Computed values

Compound, Symmetry, Case, Functional, Remark, net spin magnetisation per cell [μ_B], Largest atomic spin magnetic moment [μ_B]
MgCd₆ZnSe₈, I-4m2, "Sb substituting for Se (next to 3 Cd and 1 Mg), site fraction 1/16", GGA-PBEsol, doubtful, 1, 0.289
Cd₂GeAs₄, Pnma, "Mn substituting for Ge, site fraction 1/4", r²SCAN, "doubtful: the moment doesn't fit the electron count, so bands are partly filled on this k-mesh", 3.545, 3.845